Crystal, System, Method, Remark, Result
aqueous reaction in which ClO⁻ oxidizes the silicon–silicon bond of Si(OH)F-Si on an edge of the hydrogen-capped ten-silicon cage representing the silicon (100) face, "extra explicit H2O: 3, etchant: 1 mol/L, reaction type: multistep oxidation", ωB97M-V/SMD//B3LYP-D4, "this method missed its lab check; no saddle was found, so a constrained structure stands in for it", electronic energy change from the separated reactants to the first transition state (forming the Si-O bond) -53.5 kJ mol⁻¹
"cleavage of the Si-P bond of SiF3-PH2 by water in aqueous solution, with phosphorus-doped silicon represented by this cluster", "associative mechanism, in pure water, 3 extra water molecules treated explicitly", ωB97M-V/SMD//B3LYP-D4, "this method missed its lab check; no saddle was found, so a constrained structure stands in for it", electronic energy change from the separated reactants to the first transition state (forming the Si-O bond) -15.0 kJ mol⁻¹; electronic energy of the fourth transition state relative to the separated reactants (Si-O forms) -34.4 kJ/mol
the aqueous cleavage of the Sn-O bond of Sn(OH)3-OSn(OH)3 (a cluster model of SnO2) by NH2OH (by its O), "3 further explicit waters, etchant at 1 mol/L, a path on which the metal first binds the new group", ωB97M-V/SMD//B3LYP-D4, "this method missed its lab check; includes the metal's uptake of water; the metal may hold too few waters; forms with a further bridge, which can be much lower, were left out", "ΔE_elec of TS1 (Sn–O formation, H transfer) vs. separated reactants -162.2 kJ mol⁻¹; electronic energy, with respect to the isolated reactants, of the intermediate with the bond unbroken and a new group other than H2O bound to the metal centre -193.5 kJ mol⁻¹; ΔE_elec of the Sn–O bond-breaking transition state TS2 vs. separated reactants -143.8 kJ mol⁻¹"
the aqueous cleavage of the Si-Ge bond of SiF3-Ge(GeH3)3 (a cluster model of SiGe) by F⁻, "3 further explicit waters, etchant at 1 mol/L, associative path", ωB97M-V/SMD//B3LYP-D4, "this method missed its lab check; no saddle was found, so a constrained structure stands in for it", electronic energy change from the separated reactants to the first transition state (forming the Si-F bond) -32.3 kJ mol⁻¹
In–Sb bond oxidation in InCl2(H2O)-SbH2 (InSb cluster model) by aqueous H2O2, "extra explicit H2O: 3, etchant: 1 mol/L, reaction type: multistep oxidation", ωB97M-V/SMD//B3LYP-D4, this method missed its lab check; includes the metal's uptake of water; the metal may hold too few waters, "relative electronic energy of TS1 (In–O formation and 2 H transfers, separated reactants taken as zero) 12.6 kJ mol⁻¹; electronic energy, with respect to the isolated reactants, of the intermediate with the bond unbroken and a new group other than H2O bound to the metal centre -16.7 kJ mol⁻¹; ZPE-uncorrected electronic energy of TS2 relative to separated reactants, Sb-O forming plus In-Sb and O-O breaking 58.4 kJ mol⁻¹"
Si-Si bond cleavage in SiF3-SiH2SiH3 (a cluster model of silicon) by F⁻ in aqueous solution, "3 added explicit waters, c(etchant) = 1 mol/L, along the associative path", ωB97M-V/SMD//B3LYP-D4, "this method missed its lab check; no saddle was found, so a constrained structure stands in for it", electronic energy change from the separated reactants to the first transition state (forming the Si-F bond) -36.4 kJ mol⁻¹
reaction of the OH⁻ anion with Si(OSiH3)F2–OSiH3 (model compound for SiO2) that cleaves the Si–O linkage in water, "2 added explicit waters, c(etchant) = 1 mol/L, along the associative path", ωB97M-V/SMD//B3LYP-D4, this method missed its lab check, "ΔE_elec of TS1 (Si–O formation, H transfer) vs. separated reactants -34.0 kJ mol⁻¹; E_elec rel. to isolated reactants (INT, adduct) -144.5 kJ mol⁻¹; ΔE_elec of the Si–O bond-breaking transition state TS2 vs. separated reactants -78.9 kJ mol⁻¹; electronic energy of the product complex relative to the isolated reactants -135.4 kJ mol⁻¹"
Al–P bond oxidation in Al(OH)2(H2O)-PH2 (AlP cluster model) by aqueous Br2, "extra explicit H2O: 3, etchant: 1 mol/L, reaction type: multistep oxidation", ωB97M-V/SMD//B3LYP-D4, "this method missed its lab check; no saddle was found, so a constrained structure stands in for it; includes the metal's uptake of water; the metal may hold too few waters", electronic energy of the first transition state relative to the separated reactants (P-Br forms and Br-Br breaks) -53.9 kJ/mol; ΔE_elec of the Al–P bond-breaking transition state TS2 vs. separated reactants -281.9 kJ mol⁻¹
reaction of the HF2⁻ anion with SiH2(OH)–SnH3 (model compound for SiGeSn) that cleaves the Si–Sn linkage in water, "3 added explicit waters, c(etchant) = 1 mol/L, along the associative path", ωB97M-V/SMD//B3LYP-D4, "this method missed its lab check; no saddle was found, so a constrained structure stands in for it", electronic energy change from the separated reactants to the first transition state (forming the Si-F bond) -17.1 kJ mol⁻¹
aqueous cleavage of the Al-O bond of [Al(OH)3-OSi(OH)3]⁻ (a cluster model of a silicate of Al) by H2O2 (keeping its O-O bond), "microsolvated by 3 extra waters, 1 mol/L etchant, metal binds the entering ligand first", ωB97M-V/SMD//B3LYP-D4, "this method missed its lab check; includes the metal's uptake of water; the metal may hold too few waters; forms with a further bridge, which can be much lower, were left out", "ΔE_elec of TS1 (Al–O formation, H transfer) vs. separated reactants -4.4 kJ mol⁻¹"
"aqueous reaction Zr(OH)3-OSi(OH)3 + F⁻ (Zr–O cleavage, Zr silicate cluster model)", "microsolvated by 3 extra waters, 1 mol/L etchant, metal binds the entering ligand first", ωB97M-V/SMD//B3LYP-D4, "this method missed its lab check; includes the metal's uptake of water; the metal may hold too few waters; forms with a further bridge, which can be much lower, were left out", "ΔE_elec(TS1), Zr–F forms and Zr–O breaks, referenced to separated reactants -113.4 kJ mol⁻¹"
the aqueous cleavage of the Ga-O bond of Ga(OH)2(H2O)-OGa(OH)2(H2O) (a cluster model of Ga2O3) by HO2⁻ (keeping its O-O bond), "3 further explicit waters, etchant at 1 mol/L, a path on which the metal first binds the new group", ωB97M-V/SMD//B3LYP-D4, "this method missed its lab check; includes the metal's uptake of water; the metal may hold too few waters; forms with a further bridge, which can be much lower, were left out", "ΔE_elec of TS1 (Ga–O formation, H transfer) vs. separated reactants -102.2 kJ mol⁻¹; electronic energy, with respect to the isolated reactants, of the intermediate with the bond unbroken and a new group other than H2O bound to the metal centre -136.9 kJ mol⁻¹; ΔE_elec of the Ga–O bond-breaking transition state TS2 vs. separated reactants -97.9 kJ mol⁻¹"